## Lu8AsP3Sb4 (space group I4/mmm)
PET-OMat-S (machine-learned potential) results
atomic volume: 25.1 Å3/atom

## MgGa2HfO6 (space group R3)
MACE-MPA-0+D3(BJ) (machine-learned potential) results
atomic volume: 10.6 Å3/atom